Calculated properties

With r²SCAN+D3(BJ), we obtain for a nanosheet of Zn$_{2}$In$_{2}$S$_{5}$ [R3m, #160] (2L) a cleavage energy E$_{cl}$ of 0.9 J/m².
With PET-OMat-S+D3(BJ) (machine-learned potential), we obtain for a nanosheet of InBiS [C2/m, #12] (3L) a cleavage energy E$_{cl}$ of 0.4 J/m².
Calculations on a nanosheet of HfSnS$_{4}$ [Pmc2$_{1}$, #26] (3L) with HSE06+D3 yield a cleavage energy E$_{cl}$ of 0.2 J/m².
Calculations on a nanosheet of InAlS$_{3}$ [Cmc2$_{1}$, #36] (3L) with PET-OMat-S+D3(BJ) (machine-learned potential) yield a cleavage energy E$_{cl}$ of 0.3 J/m².
Calculations on a nanosheet of ZrSnS$_{2}$Te$_{2}$ [Pm, #6] (1L nanosheet) with rVV10 yield a cleavage energy E$_{cl}$ of 0.3 J/m².
Calculations on a sheet of Sn2Se3 [P-3m1] (1 layer) with optB88-vdW yield a cleavage energy E$_{cl}$ of 0.4 J/m².
With r²SCAN+D3(BJ), we obtain for a nanosheet of ordered W$_{0.75}$Mo$_{0.25}$S$_{2}$ [Pm, #6] (1L nanosheet) a cleavage energy E$_{cl}$ of 0.5 J/m².
Calculations on a nanosheet of ZrSnS$_{4}$ [C2/c, #15] (2L) with rev-vdW-DF2 yield a cleavage energy E$_{cl}$ of 0.3 J/m².
With r²SCAN+D3(BJ)-ATM, we obtain for a sheet of NbVS5 [P21/m] (2 layers) a cleavage energy E$_{cl}$ of 0.4 J/m².
Calculations on a sheet of ScSbSe3 [P21/m] (2 layers) with BEEF-vdW yield a cleavage energy E$_{cl}$ of 0.2 J/m².
With r²SCAN+D3(BJ), we obtain for a nanosheet of TiSe$_{2}$ [P6$_{3}$/mmc, #194] (3L) a cleavage energy E$_{cl}$ of 0.1 J/m².
With DFT-LDA, we obtain for a nanosheet of SrGe$_{2}$As$_{2}$ [R$\bar{3}$m, #166] (3L) a cleavage energy E$_{cl}$ of 0.9 J/m².